Computed values

Ba4GeO (space group Cmcm, orthorhombic) was studied in DFT-r2SCAN, where its atomic volume equals 42 Å³ per atom.

HoErTaB6 (space group P-6m2) was studied in r2SCAN+rVV10, where its compression modulus equals 217 GPa.

Hg3Pd2Ir3Te6 (space group Cmcm, orthorhombic) was studied in DFT-r2SCAN, where its atomic volume equals 24 Å³ per atom.

alpha-ThSi2-type LaSi2 (space group I41/amd, tetragonal) was studied in DFT-r2SCAN, where its compression modulus equals 82 GPa.

a (0001)-oriented In3Te2 surface (space group P-3m1, trigonal) was studied in BEEF-vdW, on RPBE's structures, where its CO adsorption energy (BEEF-vdW) equals -0.08 eV, its COOH adsorption energy (BEEF-vdW) equals 0.30 eV and its BEEF-vdW adsorption energy of CO relative to that of COOH equals -0.38 eV.

Ni30OsSi9 (space group I4/m, tetragonal) was studied in DFT-r2SCAN, where its ρ equals 8.69 g/cm3, its energy above the lowest-energy combination of other phases equals 37 meV atom⁻¹, its cohesive energy (E_coh) equals 5.10 eV/atom and its DOS(E_F) equals 0.49 per eV per atom.

Within r2SCAN+rVV10, pyrochlore Y2Ge2O7 is found to have a ρ of 5.97 g/cm3, an energy above the lowest-energy combination of other phases of -60 meV atom⁻¹ and a cohesive energy (E_coh) of 6.27 eV/atom.

Within DFT-r2SCAN, Na2ScIO6 (space group R-3, rhombohedral) is found to have a ρ of 4.47 g/cm3, an energy above the lowest-energy combination of other phases of -47 meV atom⁻¹ and a cohesive energy (E_coh) of 4.26 eV/atom.

a (111)-oriented L12 YPt3 surface was studied in DFT-r2SCAN, where its surface energy σ equals 1.7 J m⁻².

CuV2O6 (space group P-1, triclinic) was studied in r2SCAN+U+rVV10, where its formation enthalpy equals -1.9 eV/atom.

Within r2SCAN+rVV10, BaHfSe2 (space group P63/mmc, hexagonal) is found to have an atomic volume of 25 Å³ per atom.

Within DFT-r2SCAN, a (10-12)-oriented YZrB4 surface (space group P6/mmm, hexagonal) is found to have a vacuum work function of 3.5 eV.